Compound	Space group	System	Theory	Remark	IP [eV]
rhombohedral GeBi<sub>2</sub>Te<sub>4</sub>	R3m, rhombohedral	two-dimensional structure, 1 monolayer	hybrid DFT (HSE06)	doubtful	5.50
Ca2NF	R-3m	(11-20) surface, 7.1 Å film	DFT (PBE)	-	2.90